DFT results

DFT-r2SCAN run on SnZn2Mg3 (P4/mmm, No. 123) finished: CIELAB lightness L* = 89, a* coordinate in CIELAB color space = 3, b* value = -4, chroma in the CIE L*a*b* colour space = 5
DFT-r2SCAN run on CuCaAs2 (Cmcm, No. 63) finished: CIELAB lightness L* = 72, a* coordinate in CIELAB color space = 5, b* value = 6, chroma in the CIE L*a*b* colour space = 8